crystal, symmetry, system, theory, remark, result
SrCaAgBi, F-43m, -, LDA, -, volume 28 Å³/atom
ordered Cd0.4Zn0.6S, #160, -, TASK, -, theoretical band gap 2.9 eV
AcAg2BSeS3, P1, -, rSCAN, doubtful: it includes the strain energy of another functional's geometry, formation energy -1.0 eV/atom
Ga3AlAs2Sb2, P3m1, -3% biaxial strain in the (11-20) plane, PET-MAD-S 1.6 (machine-learned potential), -, "energy relative to the unstrained cell 18.84 meV/atom; mean in-plane stress, positive in tension -4.006 GPa"
Cu1 Mg1 Ti1 Zn1, #216, "(110) in-plane biaxial strain of +3%, no out-of-plane cell relaxation", r2SCAN, -, lowest optical phonon at the zone centre (negative if imaginary) 99.12 cm⁻¹
Al2 B2 Ga1 Sb5, #160, -, HSE06, -, volume 24 Å³/atom
Br2 Cd1 Cl2 Na2, #139, -, PBE0, without LO-TO splitting, highest zone-center phonon frequency 253 cm-1
Hf1 Si1 Ti1, #129, -, PET-OMat-S (machine-learned potential), -, bulk modulus 133 GPa
Hf2MoAg, P4/mmm, -, HSE06, -, lowest optical phonon at the zone centre (negative if imaginary) 63.61 cm⁻¹
Hf2 S1 Se1 Te2, #6, -, LDA+SOC, -, theoretical band gap 0.0 eV
Cu1 Ga3 P2 Te2, #115, -, SG4, -, formation energy -0.2 eV/atom
Ba2 Ca1 Mg1 Se6 Zn2, #12, -, rev-vdW-DF2, doubtful: it includes the strain energy of another functional's geometry, formation energy -1.5 eV/atom
δ-Pd2Al3, -, P = 4.5 GPa, HSE06, without LO-TO splitting, highest zone-center phonon frequency 353 cm-1
Fe2NiSn, F-43m, -, optB88-vdW, -, density of states within about 0.2 eV of the Fermi level 0.777 states/eV per atom; mean Fermi velocity 3.350 10⁵ m/s; spin polarisation near the Fermi level -44.16 %; largest spin moment on one atom 2.686 μB
Cd1 Mg2 O4 Zn1, #115, -, vdW-DF3-opt2, doubtful, hole mass (harmonic mean over directions) 0.711 m_e
Ca1 O6 Sn1 Te1, #149, -, PBEsol, -, mean electron effective mass 0.41 m_e
Z-phase TaCrN, P4/nmm, +1.5% biaxial strain in the (001) plane, MACE-MPA-0 (machine-learned potential), -, volume 11 Å³/atom
Cu3AgCl4, I-42m, -, GW (G₀W₀@HSE06), -, theoretical band gap 2.5 eV
In4NP2Sb, P3m1, -, HSE06, -, lowest optical phonon at the zone centre (negative if imaginary) 32.48 cm⁻¹
Cd4 Se5 Sn1, #82, -, LDA, -, formation energy -0.4 eV/atom
Ge1 Mg4 Rh2 Sn1, #187, -, LDA, doubtful: it includes the strain energy of another functional's geometry, formation energy -0.5 eV/atom
rutile WO2, P42/mnm, +0.5% biaxial strain in the (100) plane, HSEsol+SOC, -, density of states within about 0.2 eV of the Fermi level 0.171 states/eV per atom
Ag1 Ba1 O2, #123, -, RPA@r²SCAN, doubtful: it includes the strain energy of another functional's geometry, formation energy -1.6 eV/atom
Ca1 Ge2 Rh2, #139, -, PBEsol, -, "resistivity times mean free path, ρλ (along c) 13.66 10⁻¹⁶ Ω m²"